ZrPd2Cu (100) surface [Pmmn, orthorhombic], thickness t = 6.8 Å
functional: hybrid DFT (HSE06)
workfunction: 4.11 eV

CaMnIrGe2 (100) surface [I-4m2, tetragonal], thickness t = 4.0 Å
functional: DFT (r2SCAN)
workfunction: 3.61 eV

LaCo2 (11-20) surface [P6/mmm, hexagonal], thickness t = 7.8 Å
functional: HISS
remark: doubtful
workfunction: 3.08 eV

BaPt3 (10-10) surface [R-3m, rhombohedral], thickness t = 6.6 Å
functional: hybrid DFT (HSE06)
workfunction: 3.58 eV